Calculated properties

SrCo2(AsO4)2 in P-1 by r2SCAN+U => largest atomic moment 2.58 μB, magnetisation 0.00 T, lead of parallel spins over the best other order -5 meV per magnetic atom
Tb4YN3 in R-3m by r2SCAN (remark: 4f moments left out) => largest atomic moment 0.12 μB, magnetisation 0.02 T, size of the spin polarisation at Fermi level 21 %, lead of parallel spins over the best other order 10 meV per magnetic atom
CaCo4 in I4/mmm by r2SCAN => largest atomic moment 1.92 μB, magnetisation 1.05 T, size of the spin polarisation at Fermi level 54 %, lead of parallel spins over the best other order 76 meV per magnetic atom
LiCuO2 in I41/amd by r2SCAN+U => largest atomic moment 0.82 μB, magnetisation 0.00 T, lead of parallel spins over the best other order -178 meV per magnetic atom
MnAg2 in P4/nmm by r2SCAN => largest atomic moment 3.92 μB, magnetisation 0.00 T, size of the spin polarisation at Fermi level 0.00 %, lead of parallel spins over the best other order -98 meV per magnetic atom
Cu2CdWO6 in Pbca by r2SCAN+U => largest atomic moment 0.68 μB, magnetisation 0.00 T, lead of parallel spins over the best other order -3 meV per magnetic atom
Ti4CO3 in Pm-3m by r2SCAN (remark: the magnetic order is undecided) => largest atomic moment 0.72 μB, magnetisation 0.00 T, size of the spin polarisation at Fermi level 0.00 %, lead of parallel spins over the best other order -4 meV per magnetic atom
MnZrSe2 in P-6m2 by revTPSS => largest atomic moment 3.98 μB, magnetisation 0.00 T, size of the spin polarisation at Fermi level 0.00 %, lead of parallel spins over the best other order -24 meV per magnetic atom
Pr8Ni4O17 in C2 by r2SCAN (remark: 4f moments left out) => largest atomic moment 1.42 μB, magnetisation 0.00 T, lead of parallel spins over the best other order -4 meV per magnetic atom
VFeSi4 in P6222 by r2SCAN => largest atomic moment 1.31 μB, magnetisation 0.16 T, size of the spin polarisation at Fermi level 100 %, lead of parallel spins over the best other order 18 meV per magnetic atom
Ba4NiO5 in P4/nmm by r2SCAN => largest atomic moment 1.52 μB, magnetisation 0.00 T, lead of parallel spins over the best other order -24 meV per magnetic atom
MgNiPt2O6 in R3 by r2SCAN+U (remark: the magnetic order is undecided) => largest atomic moment 1.68 μB, magnetisation 0.22 T, lead of parallel spins over the best other order 0.0 meV per magnetic atom
Ba2MoO4 in I4/mmm by r2SCAN => largest atomic moment 0.91 μB, magnetisation 0.00 T, size of the spin polarisation at Fermi level 0.00 %, lead of parallel spins over the best other order -59 meV per magnetic atom
Ti2V8O15 in C2/c by r2SCAN => largest atomic moment 1.56 μB, magnetisation 0.00 T, lead of parallel spins over the best other order -58 meV per magnetic atom
CuFeSe2 in P-4m2 by r2SCAN => largest atomic moment 3.43 μB, magnetisation 0.00 T, lead of parallel spins over the best other order -354 meV per magnetic atom
MnIr2Se4 in P2/m by r2SCAN => largest atomic moment 4.02 μB, magnetisation 0.00 T, lead of parallel spins over the best other order -93 meV per magnetic atom